{"formula": "a free-standing (111) film of 5 cation layers cut from polar orthorhombic (Pca21) HfO2", "case": "polar axis c, with 1 NH3 taken up on each face per 45 Å² cell", "xc": "r2SCAN+rVV10", "remark": "not checked against measurements", "⟨q_Bader⟩ of cations in cation layer 1 (numbered from the surface that P points to) [e]": 2.63, "⟨q_Bader⟩ of cations in cation layer 2 (numbered from the surface that P points to) [e]": 2.66, "⟨q_Bader⟩ of cations in cation layer 3 (numbered from the surface that P points to) [e]": 2.66, "⟨q_Bader⟩ of cations in cation layer 4 (numbered from the surface that P points to) [e]": 2.67, "⟨q_Bader⟩ of cations in cation layer 5 (numbered from the surface that P points to) [e]": 2.64}
{"formula": "free-standing (-111) slab of monoclinic (P21/c) ZrO₂ with 4 cation layers", "case": "nothing adsorbed on either face", "xc": "r2SCAN+rVV10", "remark": "not checked against measurements", "mean QTAIM charge of the cations in cation plane 1 from the surface (top and bottom averaged) [e]": 2.64, "mean QTAIM charge of the cations in cation plane 2 from the surface (top and bottom averaged) [e]": 2.68}
{"formula": "a free-standing (101) film of 8 cation layers cut from polar orthorhombic (Pca21) Hf0.5Zr0.5O2", "case": "polar axis c, Hf and Zr in alternate planes, bare", "xc": "r2SCAN+rVV10", "remark": "not checked against measurements", "⟨q_Bader⟩ of cations in cation layer 1 (numbered from the surface that P points to) [e]": 2.57, "⟨q_Bader⟩ of cations in cation layer 2 (numbered from the surface that P points to) [e]": 2.65, "⟨q_Bader⟩ of cations in cation layer 3 (numbered from the surface that P points to) [e]": 2.67, "⟨q_Bader⟩ of cations in cation layer 4 (numbered from the surface that P points to) [e]": 2.67, "⟨q_Bader⟩ of cations in cation layer 5 (numbered from the surface that P points to) [e]": 2.67, "⟨q_Bader⟩ of cations in cation layer 6 (numbered from the surface that P points to) [e]": 2.68}